Computed values

Crystal & Case & Method & Remark & O 1s chemical shift in binding energy, referenced to the average of all O sites in the defect-free film [eV] \\
\hline
a-InGaZnO$_4$ (low density, 5.53 g/cc) & O atom (of a hydroxyl; neighbours Ga at 1.94 Å (which has 5 O), In at 2.22 Å (6 O), In at 2.53 Å (6 O); H at 0.999 Å; 1.0 Å from the defect) at interstitial H (charge -1; as a hydroxyl; nearest metals In at 2.5 Å, Ga at 2.6 Å, In at 2.8 Å, In at 2.8 Å and Zn at 2.9 Å) & r2SCAN ΔSCF & a learned potential made the glass; it may ionize in a larger cell; metals trap two of the electrons, and in HSE06 such forms are almost never as stable as charge +1; without the cell's charged background, about 0.2 eV higher per unit of positive charge & 1.47 \\